DFT results

Q: What does LDA give for a neutral sulfur monovacancy (v_S) (next to 2 Mo and 1 V) in Mo₃VS₄Te₄ [No. 44] (24 atoms per supercell)?
A: The electronic density of states near the Fermi level (within about 0.4 eV) is 0.289 states/eV per atom.

Q: What does LDA give for a neutral Cu vacancy in CuInSn [R-3m] (24-atom cell)?
A: The electronic density of states near the Fermi level (within about 0.4 eV) is 0.403 states/eV per atom.

Task: estimate the rVV10 result for Zr₃S₄Te₂ [No. 156].
Answer: electronic density of states near the Fermi level (within about 0.4 eV) 0.301 states/eV per atom

Task: estimate the HSE result for HfTi₃C₂N₂ [No. 12].
Answer: electronic density of states near the Fermi level (within about 0.4 eV) 0.270 states/eV per atom

Task: estimate the EV93 result for DyTi₂Ga₄ [No. 139].
Answer: electronic density of states near the Fermi level (within about 0.4 eV) 1.175 states/eV per atom, spin polarisation near the Fermi level -31.01 % and largest local magnetic moment (spin contribution) 4.675 Bohr magnetons

Task: estimate the LDA result for MnFe₂Pt₂Ni₅ [No. 123].
Answer: electronic density of states near the Fermi level (within about 0.4 eV) 1.905 states/eV per atom, spin polarisation near the Fermi level 4.19 % and largest local magnetic moment (spin contribution) 1.420 Bohr magnetons

Q: What does r2SCAN+rVV10 give for neutral niobium on the manganese site (Nb_Mn) in NbMnRu₂ [No. 123] (32 atoms per supercell)?
A: The electronic density of states near the Fermi level (within about 0.4 eV) is 0.493 states/eV per atom, the spin polarisation near the Fermi level is 48.42 %, the net magnetic moment of the simulation cell (spin only) is 29.37 Bohr magnetons and the largest local magnetic moment (spin contribution) is 3.882 Bohr magnetons.

Task: estimate the GGA-PBEsol result for NpSbSe [No. 129].
Answer: electronic density of states near the Fermi level (within about 0.4 eV) 2.029 states/eV per atom, spin polarisation near the Fermi level 89.27 % and largest local magnetic moment (spin contribution) 3.526 Bohr magnetons

Task: estimate the HSE06+D3(BJ) result for Cl substituting for S (site 1 of 3) in PdNb2S6 [C2/m] (16.7% Cl).
Answer: electronic density of states near the Fermi level (within about 0.4 eV) 0.237 states/eV per atom

Task: estimate the GGA-PBEsol result for WRu [No. 51].
Answer: electronic density of states near the Fermi level (within about 0.4 eV) 1.060 states/eV per atom

Task: estimate the LDA result for WIr₂Al [No. 123].
Answer: electronic density of states near the Fermi level (within about 0.4 eV) 0.296 states/eV per atom

Q: What does r²SCAN give for Ag substituting for Ir in BaIrNiCu [R3m] (1 in 8)?
A: The electronic density of states near the Fermi level (within about 0.4 eV) is 0.696 states/eV per atom.